DFT results

With r2SCAN, for the best-conducting or the mean polarisation, we obtain for AgAu3K3 in Cmcm a lowest plasmon excitation energy (polarization-averaged or polarized along the best-conducting direction) of 5.80 eV.
Calculations on NaCl-type AsZr with r2SCAN+rVV10, for the best-conducting or the mean polarisation (remark: above a zero of ε1 at 1.80 eV that is too damped to count) yield a lowest plasmon excitation energy (polarization-averaged or polarized along the best-conducting direction) of 18.70 eV.
With r2SCAN, for the best-conducting or the mean polarisation, we obtain for N5Sc3TiZr in R3m a lowest plasmon excitation energy (polarization-averaged or polarized along the best-conducting direction) of 1.98 eV.
With r2SCAN+rVV10, for the best-conducting or the mean polarisation, we obtain for Si3C4 in Pbam a lowest plasmon excitation energy (polarization-averaged or polarized along the best-conducting direction) of 1.35 eV.
With r2SCAN+rVV10, for the best-conducting or the mean polarisation, we obtain for Ba3Bi3KO12Sn in R-3m a lowest plasmon excitation energy (polarization-averaged or polarized along the best-conducting direction) of 1.57 eV.
Calculations on Pd4ZnAl3 in R3 with r2SCAN, for the best-conducting or the mean polarisation (remark: above a zero of ε1 at 2.55 eV that is too damped to count) yield a lowest plasmon excitation energy (polarization-averaged or polarized along the best-conducting direction) of 17.91 eV.
Calculations on Al15Ca4Ho in R-3m (wavelength: 532, thickness: 10) with PBEsol, for the best-conducting or the mean polarisation (remark: above a zero of ε1 at 0.97 eV that is too damped to count) yield a lowest plasmon excitation energy (polarization-averaged or polarized along the best-conducting direction) of 13.87 eV.
Calculations on Bi2O7Sm6 in P-4m2 with r2SCAN, for the best-conducting or the mean polarisation yield a lowest plasmon excitation energy (polarization-averaged or polarized along the best-conducting direction) of 2.02 eV.